Simulation summary

tetragonal Tl₂NiCoCl₆ [P4/mmm, tetragonal]
functional: r²SCAN+U
calculated VBM–CBM gap: 2.6 eV

V2(PO4)N [Fdd2]
functional: r²SCAN+rVV10
formation energy from the elements: -2.2 eV atom⁻¹

rhombohedral RbGa₂₅Ge₂₃Te₂₄ [R3, rhombohedral]
functional: r²SCAN+rVV10
crystal density: 4.88 g cm⁻³
energy above the convex hull of competing phases: 20 meV atom⁻¹
cohesion energy: 3.43 eV atom⁻¹

cubic Mn₃Ni [Fm3̄m, cubic]
functional: r²SCAN
magnetic moment: 1.2 Bohr magnetons per atom

LiAlC [F-43m]
functional: r²SCAN+rVV10
crystal density: 2.61 g cm⁻³
energy above the convex hull of competing phases: 27 meV atom⁻¹
cohesion energy: 4.57 eV atom⁻¹

hexagonal NaBaP [P6̄2m, hexagonal]
functional: HSE06
calculated direct gap Eg^dir: 1.55 eV
crystal density: 3.74 g cm⁻³
energy above the convex hull of competing phases: -82 meV atom⁻¹

orthorhombic PbHfO₃ [Cmcm, orthorhombic]
functional: r²SCAN+rVV10
formation energy from the elements: -2.7 eV atom⁻¹

monoclinic Sc₂CoNiGa₂ [P2₁/m, monoclinic], spin-unpolarized
functional: PBE
bulk modulus B0: 113 GPa